Simulation summary

TaV₂ (space group Fd-3m, no. 227), lattice parameters set to ZrV₂ values by DFT-PBE -> average nearest-neighbor distance ⟨d_NN⟩ 2.751 angstrom, average nearest-neighbor distance at the 16-coordinate Ta site 3.084 angstrom
Ta₃Zr₂C₃Si₂ (space group R3m, no. 160) by DFT-PBEsol -> ΔE_f -0.63 eV per atom
TiO₂ (space group Pnma, no. 62) by Buckingham (force field) -> energy relative to anatase 242.8 meV/atom
PtSe₂, ultrathin sheet by DFT-r2SCAN -> lattice parameter a 3.704 angstrom, average nearest-neighbor distance ⟨d_NN⟩ 2.512 angstrom, thickness t measured between outermost atomic centres 2.637 angstrom, min. Se–1NN distance 2.512 angstrom, longest Se bond length in the first coordination shell 2.512 angstrom
GaAl₂ (space group P-3m1, no. 164), ε_biax = -2.4% in the (0001) plane by PET-OMat-S (machine-learned potential) -> volume per atom 16.8 A^3/atom
SiO₂ (space group P6₂22, no. 180) by DFT-r2SCAN -> lattice parameter a 5.062 angstrom, cell parameter along the c axis 5.545 angstrom, calculated density 2.433 g/cm³, average nearest-neighbor distance ⟨d_NN⟩ 1.609 angstrom; vs experimental value: a = 4.999, c = 5.457 Å (β-quartz (high temperature), high-temperature phase), density 2533 kg/m³ (β-quartz, high-temperature phase)
Nb₃TiO₈ (space group C2/m, no. 12) by DFT (LDA) (remark: doubtful) -> largest local spin magnetic moment μ_spin 0.000 μ_B
Mg₃Zn₅O₈ (space group Cm, no. 8) by DFT-PBEsol -> min. Zn–1NN distance 1.964 angstrom, longest Zn bond length in the first coordination shell 1.994 angstrom
Ta₃VO₁₀ (space group Pm, no. 6), under uniaxial strain of -2% in the [100] direction by DFT-r2SCAN -> theoretical VBM–CBM gap 1.72 eV
RuCS (space group Pmn2₁, no. 31) by DFT-PBE -> lattice parameter a 2.855 angstrom, lattice constant b 5.440 angstrom, cell parameter along the c axis 4.592 angstrom, calculated density 6.759 g/cm³, average nearest-neighbor distance ⟨d_NN⟩ 1.865 angstrom, min. S–1NN distance 1.774 angstrom
Os (space group P6₃/mmc, no. 194), at 5 gigapascals by DFT-r2SCAN -> volumetric change -1.113 %
InSe, ultrathin sheet by PET-MAD-S 1.6 (machine-learned potential) -> average in-plane Young's modulus of the sheet 50.29 N/m